Calculated properties

## rhombohedral Hf3NbN4 (space group R-3m)
r2SCAN+SOC results
remark: doubtful
DOS near E_F (about ±0.4 eV): 0.328 states/eV per atom

## tetragonal CaPd4In2 (space group I4/mcm)
GGA-PBEsol results
DOS near E_F (about ±0.4 eV): 0.437 states/eV per atom
elastic tensor component C11: 132.7 GPa
elastic tensor component C12: 93.40 GPa
elastic tensor component C13: 102.3 GPa
elastic tensor component C33: 165.4 GPa
elastic tensor component C44: 35.18 GPa

## Sr2ZnGa4Ge3 (space group P-4m2), neutral Ge-on-Ga antisite (site 3 of 3), 30-atom cell
r2SCAN+SOC results
DOS near E_F (about ±0.4 eV): 0.256 states/eV per atom

## Hf3TaS2Te6 (space group P2/m)
LDA results
DOS near E_F (about ±0.4 eV): 0.417 states/eV per atom

## orthorhombic CsRb3F8 (space group Immm)
GGA-PBEsol results
remark: doubtful: the average over energy may be far from the value at the Fermi level itself, and can even change the other way
DOS near E_F (about ±0.4 eV): 0.732 states/eV per atom

## hexagonal ZrNbAlC (space group P63mc), molybdenum replacing niobium, 1 out of 8
r2SCAN+SOC results
DOS near E_F (about ±0.4 eV): 0.353 states/eV per atom

## monoclinic InAl2C (space group C2/m)
LDA results
DOS near E_F (about ±0.4 eV): 0.142 states/eV per atom

## tetragonal CaPt4Si2 (space group P42/mnm)
OFR2 results
DOS near E_F (about ±0.4 eV): 0.421 states/eV per atom